{"formula": "CuAlTe2", "case": "neutral Te vacancy (site 1 of 2) in a sheet, 36-atom cell", "xc": "r²SCAN+D3(BJ)", "CBM depth below vacuum [eV]": 3.5}
{"formula": "keutschite (AgAsCu₂S₄)", "case": "point defect Hᵢ[0], 40-atom supercell", "xc": "LDA", "calculated maximum gap around the Fermi energy [eV]": 0.218, "calculated E_LUMO − E_HOMO [eV]": 0.000}
{"formula": "S₄SnTe", "sg": "C2/m", "case": "free-standing 2D crystal, number of layers: 5", "xc": "rVV10", "energy of cleavage [J/m²]": 0.4}
{"formula": "ordered Ga₀.₄Al₀.₆", "sg": "R3̄m", "xc": "HSE06", "mean density of states in a window of roughly ±0.2 eV centred on EF [states/eV per atom]": 0.340}